Calculated properties

Within SevenNet-0 (machine-learned potential), MgZn5O6 (Cm) (-1.2% biaxial strain in the (001) plane) is found to have an energy relative to the unstrained cell of 2.380 meV/atom and a mean in-plane stress, positive in tension of -2.583 GPa.
Within r2SCAN, an atomically thin sheet of Mo2Se3Te (remark: doubtful) is found to have an ionization potential of 5.1 eV.
NbMo3Se8 (niobium molybdenum selenide) (No. 187) was studied in rev-vdW-DF2, where its energy of formation equals -0.7 eV per atom.
Within HSE06@PBE, InBP2 (No. 115) is found to have a calculated smallest direct gap of 1.192 eV.